Pca2₁ Hf0.5Zr0.5O2 with 18.8% La on cation sites, compensated by vacancies on 4.69% of O sites, stress-free, one quasi-random Hf13Zr13La6O61 cell | GGA-PBEsol (remark: not checked against measurements) | arithmetic mean of the Voigt and Reuss bulk moduli: 184 GPa | isotropic aggregate shear modulus, (G_V + G_R)/2: 79 GPa
tetragonal (P42/nmc) Hf0.5Zr0.5O2 co-doped with Y on 6.25% and Ge on 3.12% of the cation sites, with compensating vacancies on 1.56% of the O sites, stress-free, one quasi-random Zr15Hf14Y2GeO63 cell | r2SCAN+rVV10 (remark: not checked against measurements) | arithmetic mean of the Voigt and Reuss bulk moduli: 201 GPa | isotropic aggregate shear modulus, (G_V + G_R)/2: 65 GPa
polar o-HfO2 with 50% of the cations replaced by Zr, stress-free, one quasi-random Hf16Zr16O64 cell | r²SCAN (remark: not checked against measurements) | arithmetic mean of the Voigt and Reuss bulk moduli: 214 GPa | isotropic aggregate shear modulus, (G_V + G_R)/2: 113 GPa
Y- and Ta-codoped o-ZrO2 (Pca2₁), Y at 12.5% and Ta at 12.5% of the cation sublattice, stress-free, one quasi-random Zr24Y4Ta4O64 cell | r2SCAN+rVV10 (remark: not checked against measurements) | arithmetic mean of the Voigt and Reuss bulk moduli: 196 GPa | isotropic aggregate shear modulus, (G_V + G_R)/2: 103 GPa
Sc- and Nb-codoped o-HfO2 (Pca2₁), Sc at 6.25% and Nb at 6.25% of the cation sublattice, stress-free, one quasi-random Hf28Sc2Nb2O64 cell | r2SCAN+rVV10 (remark: not checked against measurements) | arithmetic mean of the Voigt and Reuss bulk moduli: 222 GPa | isotropic aggregate shear modulus, (G_V + G_R)/2: 118 GPa
monoclinic (P21/c) ZrO2 with Ge on 3.12% of the cation sites and uncompensated vacancies on 1.56% of the O sites, stress-free, one quasi-random Zr31GeO63 cell | r2SCAN+rVV10 (remark: not checked against measurements) | arithmetic mean of the Voigt and Reuss bulk moduli: 159 GPa | isotropic aggregate shear modulus, (G_V + G_R)/2: 87 GPa
polar orthorhombic (Pca21) Hf0.5Zr0.5O2 with S on 6.25% of the anion sites, stress-free, one quasi-random Hf16Zr16O60S4 cell | r²SCAN (remark: not checked against measurements) | arithmetic mean of the Voigt and Reuss bulk moduli: 199 GPa | isotropic aggregate shear modulus, (G_V + G_R)/2: 91 GPa
Pca2₁ HfO2 with 18.8% Yb on cation sites, compensated by vacancies on 4.69% of O sites, stress-free, one quasi-random Hf26Yb6O61 cell | r2SCAN+rVV10 (remark: not checked against measurements; the polar phase is strongly distorted; a more distorted form of the stress-free polar phase is lower) | arithmetic mean of the Voigt and Reuss bulk moduli: 206 GPa | isotropic aggregate shear modulus, (G_V + G_R)/2: 85 GPa
tetragonal P42/nmc Hf0.5Zr0.5O2 with Tm substituting 18.8% of the cation sites and charge-compensating vacancies on 4.69% of the O sites, stress-free, one quasi-random Hf13Zr13Tm6O61 cell | r2SCAN+rVV10 (remark: not checked against measurements; nearer to cubic than to tetragonal) | arithmetic mean of the Voigt and Reuss bulk moduli: 205 GPa | isotropic aggregate shear modulus, (G_V + G_R)/2: 72 GPa
polar o-Hf0.5Zr0.5O2 with 3.12% of the cations replaced by Si, stress-free, one quasi-random Zr16Hf15SiO64 cell | GGA-PBEsol (remark: not checked against measurements) | arithmetic mean of the Voigt and Reuss bulk moduli: 210 GPa | isotropic aggregate shear modulus, (G_V + G_R)/2: 104 GPa
orthorhombic Pca2_1 HfO2 with Al and Ce on 6.25% and 3.12% of the cation sites and compensating V_O on 1.56% of the O sites, stress-free, one quasi-random Hf29Al2CeO63 cell | r2SCAN+rVV10 (remark: not checked against measurements) | arithmetic mean of the Voigt and Reuss bulk moduli: 212 GPa | isotropic aggregate shear modulus, (G_V + G_R)/2: 103 GPa
monoclinic (P21/c) ZrO2 where Ta occupies 3.12% of the cation sites and N occupies 1.56% of the anion sites, stress-free, one quasi-random Zr31TaO63N cell | r2SCAN+rVV10 (remark: not checked against measurements) | arithmetic mean of the Voigt and Reuss bulk moduli: 175 GPa | isotropic aggregate shear modulus, (G_V + G_R)/2: 93 GPa
t-phase ZrO2 (space group P42/nmc) with 12.5 cation% Y and 6.25 cation% Mo, stress-free, one quasi-random Zr26Y4Mo2O64 cell | r2SCAN+rVV10 (remark: not checked against measurements; the tetragonal cell is distorted, and is tetragonal only on average) | arithmetic mean of the Voigt and Reuss bulk moduli: 178 GPa | isotropic aggregate shear modulus, (G_V + G_R)/2: 64 GPa
t-phase ZrO2 (space group P42/nmc) with 3.12 cation% Mg and 6.25 cation% Ta, stress-free, one quasi-random Zr29Ta2MgO64 cell | r2SCAN+rVV10 (remark: not checked against measurements) | arithmetic mean of the Voigt and Reuss bulk moduli: 192 GPa | isotropic aggregate shear modulus, (G_V + G_R)/2: 60 GPa
orthorhombic Pca2_1 HfO2 with Al and Si on 12.5% and 6.25% of the cation sites and compensating V_O on 3.12% of the O sites, stress-free, one quasi-random Hf26Al4Si2O62 cell | r2SCAN+rVV10 (remark: not checked against measurements; uncertain, as one strain is very soft) | arithmetic mean of the Voigt and Reuss bulk moduli: 190 GPa | isotropic aggregate shear modulus, (G_V + G_R)/2: 80 GPa
polar orthorhombic (Pca21) Hf0.75Zr0.25O2 with uncompensated vacancies on 4.69% of the O sites, stress-free, one quasi-random Hf24Zr8O61 cell | r2SCAN+rVV10 (remark: not checked against measurements) | arithmetic mean of the Voigt and Reuss bulk moduli: 214 GPa | isotropic aggregate shear modulus, (G_V + G_R)/2: 111 GPa
Pca21-phase Hf0.5Zr0.5O2 with silicon on 3.12% of its cation sites and charge-uncompensated vacancies on 3.12% of its O sites, stress-free, one quasi-random Zr16Hf15SiO62 cell | HSE (remark: not checked against measurements) | arithmetic mean of the Voigt and Reuss bulk moduli: 194 GPa | isotropic aggregate shear modulus, (G_V + G_R)/2: 105 GPa
ZrO2:La,Si (P21/c monoclinic), La on 12.5% and Si on 6.25% of cation sites, compensating vacancies on 3.12% of O sites, stress-free, one quasi-random Zr26La4Si2O62 cell | r2SCAN+rVV10 (remark: not checked against measurements) | arithmetic mean of the Voigt and Reuss bulk moduli: 160 GPa | isotropic aggregate shear modulus, (G_V + G_R)/2: 74 GPa
orthorhombic Pca2_1 ZrO2 with Al and Ce on 6.25% and 3.12% of the cation sites and compensating V_O on 1.56% of the O sites, stress-free, one quasi-random Zr29Al2CeO63 cell | r²SCAN (remark: not checked against measurements) | arithmetic mean of the Voigt and Reuss bulk moduli: 193 GPa | isotropic aggregate shear modulus, (G_V + G_R)/2: 89 GPa
polar orthorhombic (Pca21) Hf0.5Zr0.5O2 with Sn on 12.5% of the cation sites, stress-free, one quasi-random Hf14Zr14Sn4O64 cell | LDA (remark: not checked against measurements) | arithmetic mean of the Voigt and Reuss bulk moduli: 210 GPa | isotropic aggregate shear modulus, (G_V + G_R)/2: 110 GPa
polar orthorhombic (Pca21) Hf0.5Zr0.5O2 with Al on 12.5% of the cation sites, Ce on 6.25% of the cation sites and compensating vacancies on 3.12% of the O sites, stress-free, one quasi-random Hf13Zr13Al4Ce2O62 cell | r2SCAN+rVV10 (remark: not checked against measurements; uncertain, as one strain is very soft) | arithmetic mean of the Voigt and Reuss bulk moduli: 185 GPa | isotropic aggregate shear modulus, (G_V + G_R)/2: 83 GPa
orthorhombic Pca2_1 Hf0.5Zr0.5O2 with Y and Ti on 6.25% and 3.12% of the cation sites and compensating V_O on 1.56% of the O sites, stress-free, one quasi-random Zr15Hf14Y2TiO63 cell | r2SCAN+rVV10 (remark: not checked against measurements) | arithmetic mean of the Voigt and Reuss bulk moduli: 215 GPa | isotropic aggregate shear modulus, (G_V + G_R)/2: 104 GPa
tetragonal (P42/nmc) ZrO2 with Y on 12.5% of the cation sites and compensating vacancies on 3.12% of the O sites, with the dopants clustered on neighbouring sites, stress-free, Zr28Y4O62 cell | r2SCAN+rVV10 (remark: not checked against measurements) | arithmetic mean of the Voigt and Reuss bulk moduli: 191 GPa | isotropic aggregate shear modulus, (G_V + G_R)/2: 52 GPa
Pca2₁ ZrO2 with 3.12% Ca on cation sites, compensated by vacancies on 1.56% of O sites, stress-free, one quasi-random Zr31CaO63 cell | r2SCAN+rVV10 (remark: not checked against measurements) | arithmetic mean of the Voigt and Reuss bulk moduli: 207 GPa | isotropic aggregate shear modulus, (G_V + G_R)/2: 102 GPa
polar orthorhombic (Pca21) HfO2 with Dy on 6.25% of the cation sites and compensating vacancies on 1.56% of the O sites, stress-free, one quasi-random Hf30Dy2O63 cell | r2SCAN+rVV10 (remark: not checked against measurements) | arithmetic mean of the Voigt and Reuss bulk moduli: 219 GPa | isotropic aggregate shear modulus, (G_V + G_R)/2: 110 GPa
Pca2₁ Hf0.5Zr0.5O2 with 6.25% Dy on cation sites, compensated by vacancies on 1.56% of O sites, stress-free, one quasi-random Hf15Zr15Dy2O63 cell | HSE (remark: not checked against measurements) | arithmetic mean of the Voigt and Reuss bulk moduli: 207 GPa | isotropic aggregate shear modulus, (G_V + G_R)/2: 104 GPa
Y- and Nb-codoped o-ZrO2 (Pca2₁), Y at 12.5% and Nb at 12.5% of the cation sublattice, stress-free, one quasi-random Zr24Y4Nb4O64 cell | r2SCAN+rVV10 (remark: not checked against measurements) | arithmetic mean of the Voigt and Reuss bulk moduli: 186 GPa | isotropic aggregate shear modulus, (G_V + G_R)/2: 100 GPa
t-phase Hf0.5Zr0.5O2 (space group P42/nmc) with 9.38 cation% Ga and 9.38 cation% V, stress-free, one quasi-random Hf13Zr13Ga3V3O64 cell | r2SCAN+rVV10 (remark: not checked against measurements; the tetragonal cell is distorted, and is tetragonal only on average) | arithmetic mean of the Voigt and Reuss bulk moduli: 154 GPa | isotropic aggregate shear modulus, (G_V + G_R)/2: 58 GPa
polar o-phase ZrO2 (Pca2_1) doped with Ca on 3.12% of cation sites, with 1.56% of the O sites vacant for charge compensation and a further 1.56% vacant uncompensated, stress-free, one quasi-random Zr31CaO62 cell | HSE (remark: not checked against measurements) | arithmetic mean of the Voigt and Reuss bulk moduli: 203 GPa | isotropic aggregate shear modulus, (G_V + G_R)/2: 99 GPa
polar orthorhombic (Pca21) Hf0.5Zr0.5O2 with Gd on 3.12% of the cation sites, Sc on 3.12% of the cation sites and compensating vacancies on 1.56% of the O sites, stress-free, one quasi-random Hf15Zr15GdScO63 cell | r2SCAN+rVV10 (remark: not checked against measurements) | arithmetic mean of the Voigt and Reuss bulk moduli: 215 GPa | isotropic aggregate shear modulus, (G_V + G_R)/2: 106 GPa
substoichiometric polar Pca2_1 Hf0.25Zr0.75O2 with uncompensated oxygen vacancies occupying 3.12% of the O sublattice, stress-free, one quasi-random Zr24Hf8O62 cell | GGA-PBEsol (remark: not checked against measurements) | arithmetic mean of the Voigt and Reuss bulk moduli: 202 GPa | isotropic aggregate shear modulus, (G_V + G_R)/2: 103 GPa
polar orthorhombic HfO2 (space group Pca2_1) with 6.25% of the cations replaced by Gd and 3.12% of the anions replaced by F, stress-free, one quasi-random Hf30Gd2O62F2 cell | LDA (remark: not checked against measurements) | arithmetic mean of the Voigt and Reuss bulk moduli: 232 GPa | isotropic aggregate shear modulus, (G_V + G_R)/2: 113 GPa